With r²SCAN+U, we obtain for K2Co(H2P2O7)2·2H2O in P-1, #2 a rms displacement at 298 K (O, a) of 0.134 Å, a rms displacement at 298 K (O, b) of 0.143 Å and a rms displacement at 298 K (O, c) of 0.127 Å. Calculations on Mg3MoN4 in C2/m, #12 with r2SCAN yield a rms displacement at 298 K (N, a) of 0.076 Å, a rms displacement at 298 K (N, b) of 0.071 Å and a rms displacement at 298 K (N, c) of 0.073 Å. With r2SCAN, we obtain for AsPO5 in P212121 a rms displacement at 298 K (As, a) of 0.050 Å, a rms displacement at 298 K (As, b) of 0.057 Å, a rms displacement at 298 K (As, c) of 0.055 Å, a rms displacement at 298 K (P, a) of 0.054 Å, a rms displacement at 298 K (P, b) of 0.060 Å and a rms displacement at 298 K (P, c) of 0.059 Å. Calculations on Ba2HO3Sc in I4mm, #107 with r2SCAN yield a rms displacement at 298 K (H, c) of 0.151 Å and a rms displacement at 298 K (H, perpendicular to c) of 0.180 Å. Calculations on MnPd3O8 in R-3m with r2SCAN yield a rms displacement at 298 K (Mn, c) of 0.057 Å, a rms displacement at 298 K (Mn, perpendicular to c) of 0.068 Å, a rms displacement at 298 K (Pd, c) of 0.063 Å, a rms displacement at 298 K (Pd, perpendicular to c) of 0.059 Å, a rms displacement at 298 K (O, c) of 0.075 Å and a rms displacement at 298 K (O, perpendicular to c) of 0.075 Å. Calculations on Se4SnTe in C2/m, #12 with r²SCAN+rVV10 yield a rms displacement at 298 K (Sn, a) of 0.140 Å, a rms displacement at 298 K (Sn, b) of 0.096 Å, a rms displacement at 298 K (Sn, c) of 0.111 Å, a rms displacement at 298 K (Te, a) of 0.153 Å, a rms displacement at 298 K (Te, b) of 0.097 Å and a rms displacement at 298 K (Te, c) of 0.109 Å. Calculations on Ag2F2SeSr2Te in P4mm, #99 with r2SCAN yield a rms displacement at 298 K (Se, c) of 0.106 Å, a rms displacement at 298 K (Se, perpendicular to c) of 0.103 Å, a rms displacement at 298 K (F, c) of 0.113 Å and a rms displacement at 298 K (F, perpendicular to c) of 0.106 Å. Calculations on KPS4Sn in P21/c, #14 with r2SCAN yield a rms displacement at 298 K (P, a) of 0.139 Å, a rms displacement at 298 K (P, b) of 0.127 Å, a rms displacement at 298 K (P, c) of 0.150 Å, a rms displacement at 298 K (S, a) of 0.169 Å, a rms displacement at 298 K (S, b) of 0.159 Å and a rms displacement at 298 K (S, c) of 0.172 Å. With r²SCAN+rVV10, we obtain for HfSSe in P3m1, #156 a rms displacement at 298 K (Hf, c) of 0.120 Å, a rms displacement at 298 K (Hf, perpendicular to c) of 0.078 Å, a rms displacement at 298 K (Se, c) of 0.098 Å, a rms displacement at 298 K (Se, perpendicular to c) of 0.086 Å, a rms displacement at 298 K (S, c) of 0.100 Å and a rms displacement at 298 K (S, perpendicular to c) of 0.087 Å. Calculations on Rb4CdBr6 in R-3c with r²SCAN+rVV10 yield a rms displacement at 298 K (Rb, c) of 0.163 Å, a rms displacement at 298 K (Rb, perpendicular to c) of 0.175 Å, a rms displacement at 298 K (Cd, c) of 0.131 Å, a rms displacement at 298 K (Cd, perpendicular to c) of 0.138 Å, a rms displacement at 298 K (Br, c) of 0.152 Å and a rms displacement at 298 K (Br, perpendicular to c) of 0.156 Å. Calculations on O12Ru2Y5 in C2/m, #12 with r2SCAN yield a rms displacement at 298 K (Y, a) of 0.062 Å, a rms displacement at 298 K (Y, b) of 0.066 Å, a rms displacement at 298 K (Y, c) of 0.063 Å, a rms displacement at 298 K (Ru, a) of 0.055 Å, a rms displacement at 298 K (Ru, b) of 0.055 Å and a rms displacement at 298 K (Ru, c) of 0.057 Å. Calculations on ordered Mg0.75Zn0.25O in P4/mmm, #123 with r2SCAN yield a rms displacement at 298 K (Mg, c) of 0.065 Å, a rms displacement at 298 K (Mg, perpendicular to c) of 0.065 Å, a rms displacement at 298 K (Zn, c) of 0.068 Å, a rms displacement at 298 K (Zn, perpendicular to c) of 0.067 Å, a rms displacement at 298 K (O, c) of 0.065 Å and a rms displacement at 298 K (O, perpendicular to c) of 0.066 Å.